First-principles data

PBEsol gives Au$_{10}$SnBi (C2, no. 5) (remark: doubtful: it includes the strain energy of another functional's geometry) a formation energy of 0.01 eV per atom.
LDA gives ordered Ga$_{0.5}$Al$_{0.5}$As$_{0.5}$Sb$_{0.5}$ (P3m1, no. 156) a lattice constant a of 4.127 Å, a lattice constant c of 6.815 Å, a density of 4.846 g/cm³ and a mean distance to the nearest neighbour of 2.490 Å.